{"formula": "HfZrTiSe6", "sg": "Cm", "xc": "r2SCAN+D3(BJ)", "density [g/cm³]": 6.029, "mean distance to the nearest neighbour [Å]": 2.610, "lattice constant a [Å]": 13.85, "lattice constant b [Å]": 3.698, "lattice constant c [Å]": 8.869, "β of the conventional cell [°]": 106.3}